Simulation summary

Q: What does vdW-DF-C09 give for La_Ba in Ba2TiRuO6 (space group Cmmm, No. 65) (substitution level 1/6) (remark: doubtful: it includes the strain energy of another functional's geometry)?
A: The substitution energy is -1.6 eV.

Q: What does r²SCAN give for Hf4MnRh3 (space group P4/mmm, No. 123)?
A: The bulk modulus is 186 GPa.

When SrO (Fm-3m) is measured, a = 5.14 Å (rock salt, 298 K).
Task: estimate the r²SCAN result for rock-salt SrO.
Answer: lattice constant a 5.169 Å

Task: estimate the HISS result for Ta3Te4 (0001) (space group P63/m, No. 176) (8.9 Å slab) (remark: doubtful: it includes the strain energy of another functional's geometry).
Answer: surface energy 0.9 J/m²